Within r²SCAN+D4, monoclinic Cu₄SI₂ (space group #5) is found to have a formation enthalpy of -0.2 eV atom⁻¹.
Within r²SCAN, of the electrons alone, monoclinic Li₂ZnSe₂ (space group #10) is found to have a refractive index (RI) of 2.311 and a Δn of 0.088.
Within r²SCAN, cubic Ac₃InN (space group #221) is found to have a formation enthalpy of -0.9 eV atom⁻¹.
BaCeN2 (space group P63/mmc) (temperature: 300) was studied in Boltzmann equation in PET-OMat, on a structure that the potential relaxed and DFT didn't, where its off-diagonal fraction κ_OD/κ_L at 300 K (phonon Boltzmann transport, MLFF) equals 13 %, its proportion of heat-carrying phonon scattering due to 4-phonon interactions at 300 K (Peierls-Boltzmann equation, machine-learning force field) equals 8 % and its phonon MFP at 50% of cumulative κ_L at 300 K from the Boltzmann transport equation with an MLIP equals 5.9 nm.